r2SCAN+rVV10 predicts that the etch step (*Si)3Si• + CF4(g) → (*Si)3SiF + CF3(g) (the dangling bond taking F from CF4) on Si(111), with one H on each top Si atom (1.15 nm² cell) has a Si-F distance at the transition state (a bond that the reaction forms) of 2.04 Å, a scissile F–C bond length in the transition structure of 1.70 Å and a lower bound for the imaginary wavenumber at the transition state of 680 cm-1.
r2SCAN+rVV10 predicts that the etch step (*O)3SiF + HF(g) + HF(g) → (*O)2SiF2 + *OH + HF(g) (HF breaking the Si-O back bond, with a second HF as the proton's relay) on amorphous SiO2 surface with 1.4 free OH/nm² (at the Si that starts bonded to F at 1.58, O at 1.62, O at 1.64 and O at 1.66 Å, whose 1.66 Å bond breaks, 1.45 nm² cell) (remark: one patch of a glass that a learned potential made; one site of one small amorphous model; the surface is metastable, as it has a lower form) has a Si-F distance at the transition state (a bond that the reaction forms) of 2.10 Å, a F-H distance at the transition state (a bond that the reaction forms) of 1.22 Å, a O-H distance at the transition state (a bond that the reaction forms) of 1.20 Å, a F-H distance at the transition state (a bond that the reaction breaks, shorter of two) of 1.08 Å, a F-H distance at the transition state (a bond that the reaction breaks, longer of two) of 1.15 Å and a scissile Si–O bond length in the transition structure of 1.83 Å.